DFT results

According to r2SCAN+rVV10//rev-vdW-DF2, CH2CCHCCH2* -> CH2CCHCCH* + H* on PtSi(011) with Si termination, in the b < a < c setting (remark: the same calculation in rev-vdW-DF2 missed its lab check) has an E_a from the adsorbed reactant of 1.24 eV.

According to r²SCAN, a substitutional fluorine impurity (F_O) in amorphous In-Ga-Zn-O of composition In:Ga:Zn = 1:4:1 (total charge +1, fluoride configuration, F bonded 1.98 Å from one Ga and 2.15 Å from another) (remark: a learned potential made the glass) has a highest harmonic frequency from a partial Hessian of the defect atoms only of 327 cm^-1 and a QTAIM charge of that F atom of -0.80 e.

According to r2SCAN+rVV10, TiBr4 adsorbate on the (101) surface of α-cristobalite SiO2 with a single silanol coverage of 4.9 per nm² (molecular adsorption, coverage 0.61 nm⁻²) has a shortest Ti-O bond length between adsorbate and surface of 2.24 Å, a shortest hydrogen bond donated by surface O-H groups, H···Br distance of 2.52 Å and a largest change in bromine-titanium bond length on adsorption of 0.077 Å.

According to rev-vdW-DF2, Al(EtCp)(CH3)2 adsorbed on Al/Ir-terminated IrAl(110) (remark: this method missed its lab check on binding energies) has a Gibbs adsorption energy within the harmonic approximation at 200 °C and 10 Pa of -1.45 eV, a Gibbs adsorption energy within the harmonic approximation at 300 °C and 10 Pa of -1.10 eV and a Gibbs adsorption energy within the harmonic approximation at 400 °C and 10 Pa of -0.74 eV.

At the ωB97M-V//ωB97X-D3(BJ) level, the gas-phase reaction Ru(C2H5)Cp(CO)2 + SiCl(OSiH3)3 → RuCpCl(CO)2 + Si(OSiH3)3(CH2CH3) (second reactant: a molecular model of a chloride; surface modeled: silica) shows an Eckart tunneling correction factor for the highest transition state at 100 °C of 1, an Eckart tunneling correction factor for the highest transition state at 200 °C of 1, an Eckart tunneling correction factor for the highest transition state at 300 °C of 1 and an Eckart tunneling correction factor for the highest transition state at 400 °C of 1.

At the DLPNO-CCSD(T)/CBS//B3LYP-D4 plus ωB97M-V/SMD solvation with no outer waters level, the aqueous equilibrium [MoO3(OH)]⁻ + C3H4O4 ⇌ [MoO2(C3H2O4)(OH)(H2O)]⁻ (ligand, in any protonation state: malonate) (remark: not checked against measurements, and ωB97M-V/SMD's mean absolute error on binding constants is 8.1 log units) shows a log10 equilibrium constant (25 °C) of 0.9.

At the r2SCAN with HSE06 band edges level, the point defect Cl_O in wurtzite BeO (remark: a charge may not be stable; this method missed its lab check on levels) shows a 0–0 transition energy for hole capture starting from charge state 0 of 8.46 eV, a relaxation energy E_rel (hole capture, initial charge 0) of 2.57 eV, a mean phonon energy E_ph for capture of a hole by the 0 charge state of 103 meV, a lower bound on the Huang–Rhys factor S for hole capture in charge state 0 of 24.9, a classical activation barrier to radiationless hole capture at a centre of charge 0 of 3.36 eV and an emission linewidth at 300 K for hole capture by the 0 charge state of 1.24 eV.

According to HSE06, near-interfacial V_O in an amorphous HfO2/InGa3Zn2O8 bilayer, both layers amorphous (at a depth of 2.5 Å in amorphous InGa3Zn2O8 from interface 1, with 2 Ga and 1 In nearest neighbors) (remark: one site in one model) has a total spin magnetic moment (q = +2) of 0.00 μ_B and a shortest distance between neighboring atoms across the vacancy, Ga-In, charge state +2 of 3.41 Å.

According to PBEsol + transition-state theory with r2SCAN vibrations, Si vacancy in Pd2Si (space group P-62m) (remark: the same calculation in r2SCAN missed its lab check on diffusion in compounds; the vibrations may not be converged with the k-points; a lower path may exist; the crystal distorts easily, so it may depend on the cell; may be far off, as the crystal is nearly unstable) has a log10 D_defect (cm²/s) at 300 °C, in-plane (⊥ c) of -20.7.

At the r2SCAN-D4//ωB97X-D3(BJ) level, the gas-phase dissociative ionization e⁻ + RhCp(cod) → Rh(cod) + Cp⁺ + 2 e⁻ (cod: 1,5-cyclooctadiene) (remark: not checked against measurements) shows an E_th (thermochemical, 0 K) of 12.09 eV.

At the HSE06-D3(BJ)//r2SCAN+rVV10 level, the reaction Cl* + H* → HCl(g) (recombinative desorption) at neighbouring atoms of two dimers in one row (Si-Cl and Si-H) on otherwise clean Si(001)-2×1 having one As atom as dimer partner of the first atom (cell cross-section 2.36 nm² parallel to the surface) (remark: not checked against measurements) shows a reaction energy ΔE_r to the isolated products of 2.95 eV, a surface reaction energy excluding product desorption of 2.99 eV and a ΔE_des of the gaseous product of -0.05 eV.

According to rev-vdW-DF2//r2SCAN+rVV10, the reaction Hf* + 4 F* + 2 HBr(g) → Hf vacancy + HfF2Br2(g) + 2 HF(g) at a top Hf atom (originally bonded to 6 F) on a-HfOF2 (simulation cell with a 1.39 nm² cross-section parallel to the surface) (remark: r2SCAN+rVV10 missed its lab check on which materials etch; one site of one small amorphous model) has an overall ΔE per removed atom of 2.69 eV.